Q: What does r2SCAN meta-GGA give for Ag2HgSiTe4 (space group I-42m)?
A: The λ (r2SCAN, 0.05 holes/atom) is 0.33, the logarithmic average frequency of the Eliashberg function α²F(ω) from r2SCAN with 0.05 doped holes per atom is 6.0 meV, the T_c (anisotropic, r2SCAN, 0.05 holes/atom) is 0.0 K and the superconducting T_c at 0.05 holes/atom (r2SCAN) is 0.0 K.